First-principles data

LaMnN2 (C2) by DFT (r2SCAN) -> formation energy -1.11 eV per atom
Ba2Pt2Ge (C2/c, #15), spin-paired calculation by DFT (PBE) -> formation energy -0.75 eV per atom